Simulation summary

Sn15SiH64 in P1 was studied in rev-vdW-DF2, where its density equals 2.42 g/cm³ and its energy above competing phases equals 261 meV/atom. The (11-1) surface of AlSbI6 in P21/m was studied in r2SCAN+rVV10 (remark: perhaps lowered by a distortion), where its surface energy equals 0.0 J/m2. The (10-10) surface of kotulskite (PdTe) in P63/mmc was studied in RPBE, where its adsorption energy of H by RPBE equals 0.25 eV, its adsorption energy of OOH by RPBE equals 4.264 eV and its adsorption energy of H less that of OOH by RPBE equals -4.02 eV. Within HSE06 fit to orders, Monte Carlo, cobalt cyanamide in P63/mmc, #194 (transition: Néel) is found to have a Néel temperature by the fit to orders in HSE06 of 224 K. Zr5Ga2C3 in R-3m was studied in PBEsol, where its shear modulus equals 102 GPa and its Young's modulus equals 250 GPa. Ca2Rh3Ga5 in Ibam was studied in r2SCAN, where its net moment equals 0.0 μB/atom. alpha-bismuth(III) telluride was studied in rev-vdW-DF2, where its net moment equals 0.0 μB/atom. A (100) slab of HfMoO4 in Cmmm, #65 was studied in r2SCAN+rVV10, where its surface energy equals 1.5 J/m2. Within py-sc-fermi, on r2SCAN+rVV10's energies with HSE06's band edges, Ba2YInSe5 in Cmc21, #36 is found to have a log10 of the dissolved donor atoms per cm³ of 18.9, a log10 of the free electrons per cm³ at 300 K of 17.1 and a Fermi level at 300 K, below the conduction-band bottom of 0.09 eV. Co7Ni2 in P-31m, #162 was studied in PBEsol, where its volume equals 10 Å³/atom. Within r2SCAN, the (11-22) surface of Hf2Ni3Si in P63/mmc (no spin) is found to have a work function of 4.2 eV. Within a search for hops corrected in HSE06 (with a learned potential, which alone relaxed some or all structures), perovskite lutetium chromite (ion: O, by: vacancy, directions: 3) (remark: here with no correction for the supercell's size) is found to have a migration barrier for O by vacancies in all three directions, by HSE06 of 1.18 eV. Within HSE06+D3, LaSc15In16S48 in P1, #1 is found to have a density of 3.84 g/cm³ and an energy above competing phases of 62 meV/atom. Interstitial helium in ZrAl4C4 in P-3m1, #164 was studied in r2SCAN, where its binding energy of one added He atom equals -1.84 eV, its volume that one added He atom takes up equals 3.1 Å³ and its change of the cell's net moment with one He atom added equals 0.00 μB. Ca23Ge4SbO32 in Amm2 was studied in HSE06 (remark: the magnetic order is undecided), where its net moment equals 0.0 μB/atom. Within r2SCAN, TcBe3 in P4/mmm, #123 is found to have a shear modulus of 106 GPa and a Young's modulus of 267 GPa. The (01-18) surface of Li2CdZnP2 in R3m was studied in r2SCAN, where its surface energy equals 0.7 J/m2. Within r2SCAN+D4, GeMo7S16 in Cm, #8 is found to have an energy of formation of -0.8 eV/atom. Ge2As2Se5 in P-3m1, #164 was studied in HSE06, where its computed band gap equals 0.8 eV. Sr6SnO8 in Fm-3m, #225 was studied in r2SCAN, where its net moment equals 0.0 μB/atom. SrNi2Ga2 in Fddd, #70 was studied in r2SCAN, with faces that a learned potential relaxed and DFT didn't, where its formation energy of a 5 nm particle, from slabs that a learned potential relaxed and DFT didn't equals -0.247 eV per atom. Within derived from HSE06, and from the study of doping limits (r2SCAN, against HSE06's band edges), pyrochlore Pt2In2O7 is found to have a span between the two doping limits of 3.31 eV. A (110) slab of LaNi4Pt in F-43m, #216 was studied in r2SCAN (remark: perhaps lowered by a distortion), where its surface energy equals 1.3 J/m2. Within r2SCAN, UMg2Rh5 in I4/mmm, #139 (face: (0 0 1)) is found to have a share of the equilibrium shape on {001} of 8 %.